Calculations on the (010) surface of HfTiO4 [Pc] (14.2 Å film) with PBEsol yield an ionization energy of 7.54 eV.
Calculations on the (110) surface of rock-salt SrTe [Fm-3m] (4.7 Å film) with vdW-DF yield an ionization energy of 4.44 eV.
Calculations on a sheet of Bi2Sb4TeSe8 with PBE yield an ionization energy of 5.53 eV.
With PBE, we obtain for the (100) surface of alpha-PbO2-type SnO2 [Pbcn] (9.6 Å film) an ionization energy of 7.91 eV. Experimentally, SnO2 (P42/mnm) has an ionisation energy of 8.6 eV.
With r2SCAN, we obtain for the (11-20) surface of In4NAs3 [R3m] (6.1 Å film) an ionization energy of 5.08 eV.
Calculations on the (110) surface plane of InLiO2 [I41/amd, no. 141] (9.2 Å thick layer) with TPSS yield an ionization energy of 5.38 eV.
With LDA, we obtain for a sheet of Mo3SSe4Te [Cm, no. 8] (1-layer slab) (remark: doubtful) an ionization energy of 5.80 eV.
Calculations on a sheet of α-MoCl3 [C2/m] (1 layer) with LDA yield an ionization energy of 5.42 eV.
Calculations on the (110) surface plane of γ-CuI [F-43m, no. 216] (6.3 Å thick layer) with HSE03 yield an ionization energy of 5.61 eV. In experiments on CuI (F-43m), the ionisation energy is 6 eV (photoemission threshold).
Calculations on the (100) surface plane of InBiO3 [Pnma, no. 62] (6.1 Å thick layer) with PBE yield an ionization energy of 5.65 eV.
With PBEsol+D3(BJ), we obtain for a sheet of 2H-SnS2 [P-3m1] (1 layer) an ionization energy of 6.69 eV. In experiments on SnS2 (P-3m1), the ionisation energy is 6.44 eV (single crystal, 300 K, slight surface contamination, possible band bending, XPS).
With HSE06, we obtain for the (11-20) surface plane of SnNaN [P63mc, no. 186] (10.0 Å thick layer) an ionization energy of 3.88 eV.
Calculations on the (11-20) surface plane of Mg3STe2 [P3m1, no. 156] (4.4 Å thick layer) with r2SCAN yield an ionization energy of 6.01 eV.
Calculations on the (110) surface plane of rock-salt BaO (5.9 Å thick layer) with HSE06@PBE yield an ionization energy of 3.66 eV. As measured, BaO (Fm-3m) has an ionisation energy of 5 eV (photoemission threshold).
With r2SCAN+rVV10, we obtain for the (11-20) surface plane of TiCs2Cl3Br3 [R3m, no. 160] (7.4 Å thick layer) an ionization energy of 6.80 eV.
With PBE+D3(BJ), we obtain for a sheet of Sb2SeTe2 [R3m] (2 layers) (remark: doubtful) an ionization energy of 5.26 eV.
Calculations on a sheet of BiSb3Se3Te3 [Cm, no. 8] (2-layer slab) with LDA yield an ionization energy of 5.07 eV.
Calculations on a sheet of Th2SeS5 [Pm, no. 6] (1-layer slab) with HSEsol (remark: doubtful) yield an ionization energy of 6.78 eV.
Calculations on a sheet of WMoO6 [Pm] (1 layer) with LDA (remark: doubtful) yield an ionization energy of 8.48 eV.
With PBEsol, we obtain for the (0001) surface plane of AlGaO3 [R-3, no. 148] (13.3 Å thick layer) an ionization energy of 6.65 eV.
Calculations on the (0001) surface plane of α-Al2O3 [R-3c, no. 167] (4.4 Å thick layer) with r2SCAN+D4 yield an ionization energy of 5.84 eV.
Calculations on the (11-20) surface plane of GaScN2 [P3m1, no. 156] (5.0 Å thick layer) with HSE06 yield an ionization energy of 5.01 eV.
Calculations on the (010) surface plane of GeSiO4 [P21/c, no. 14] (6.5 Å thick layer) with PBEsol yield an ionization energy of 8.52 eV.
With r2SCAN, we obtain for a sheet of 3R-MoSSe [R3m] (1 layer) (remark: doubtful) an ionization energy of 5.45 eV.
With r2SCAN, we obtain for the (110) surface plane of InN [F-43m, no. 216] (7.1 Å thick layer) an ionization energy of 5.39 eV.
With PBE0@PBE, we obtain for the (010) surface plane of Ge5Si [Imm2, no. 44] (hydrogen-terminated film, 18.2 Å thick) an ionization energy of 4.90 eV.
With PBEsol+D3(BJ), we obtain for a sheet of Al6Te2SSe3 (remark: doubtful) an ionization energy of 5.30 eV.
With optB88-vdW, we obtain for the (0001) surface plane of corundum-type Rh2O3 (4.6 Å thick layer) an ionization energy of 5.15 eV.
With r2SCAN, we obtain for the (010) surface plane of Ta2O5 [Pmmn, no. 59] (19.5 Å thick layer) an ionization energy of 5.86 eV.
Calculations on the (110) surface plane of zinc-blende MgSe [F-43m, no. 216] (4.2 Å thick layer) with r2SCAN yield an ionization energy of 6.72 eV.
With LDA, we obtain for the (11-20) surface plane of Li4SrCTe [R3m, no. 160] (6.4 Å thick layer) (remark: doubtful: the cells may differ in a second way, such as a distortion that only some of them made, so their differences needn't come from the stated change) an ionization energy of 2.66 eV.
With LAK, we obtain for a sheet of GeSb2STe3 [R3m, no. 160] (1-layer slab) (remark: doubtful) an ionization energy of 4.88 eV.